Calculations on a neutral germanium interstitial (Ge_i) in La3Pt4Ge2 [C2/m] (27-site supercell) with HSE yield a density of states within about 0.4 eV of the Fermi energy of 0.420 states/eV per atom.
With r²SCAN+D3(BJ)+SOC, we obtain for BaPd5 [P6/mmm] a density of states within about 0.4 eV of the Fermi energy of 0.835 states/eV per atom.
With GGA-PBEsol, we obtain for molybdenum on the hafnium site (Mo_Hf) in Hf2Ni9As [P4/mmm] (1-in-8 replacement) a density of states within about 0.4 eV of the Fermi energy of 0.541 states/eV per atom.
With HSE, we obtain for a neutral platinum-on-palladium antisite defect (Pt_Pd) (site 1 of 7) in PtPd14Cu [Amm2] (48-site supercell) a density of states within about 0.4 eV of the Fermi energy of 1.165 states/eV per atom.
With r²SCAN+D3(BJ)+SOC, we obtain for a neutral gold-on-palladium antisite defect (Au_Pd) in Pd3AuP8 [R-3] (24-site supercell) a density of states within about 0.4 eV of the Fermi energy of 0.393 states/eV per atom.
Calculations on a neutral titanium interstitial (Ti_i) in Ti3InN2 [P63/mmc] (48-site supercell) with r²SCAN yield a density of states within about 0.4 eV of the Fermi energy of 0.510 states/eV per atom.
Calculations on bismuth on the silicon site (Bi_Si) (site 2 of 2) in Co6Hf2ZrSi6 [Fmmm] (1-in-18 replacement) with MS1 yield a density of states within about 0.4 eV of the Fermi energy of 0.442 states/eV per atom.
With rev-vdW-DF2, we obtain for a neutral missing tellurium atom (V_Te) (site 3 of 3) in ordered HfSe1.4Te0.6 [P3m1] (45-site supercell) a density of states within about 0.4 eV of the Fermi energy of 0.292 states/eV per atom.
With GGA-PBEsol, we obtain for antimony on the tin site (Sb_Sn) (next to 4 Hf, 4 Nb and 1 Zr) in ordered Hf0.5Zr0.5NbSn [I4mm] (1-in-10 replacement) a density of states within about 0.4 eV of the Fermi energy of 0.537 states/eV per atom.
With GGA-PBEsol, we obtain for a neutral missing ruthenium atom (V_Ru) (site 2 of 2) in Ti5Ru4Zn [P4/mmm] (40-site supercell) a density of states within about 0.4 eV of the Fermi energy of 0.489 states/eV per atom.
With LDA, we obtain for a neutral silicon interstitial (Si_i) in RhSi2 [Cmce] (48-site supercell) a density of states within about 0.4 eV of the Fermi energy of 0.279 states/eV per atom.
Calculations on rhenium on the nickel site (Re_Ni) in Ni2In3 [P-3m1] (1-in-12 replacement) with r²SCAN yield a density of states within about 0.4 eV of the Fermi energy of 0.407 states/eV per atom.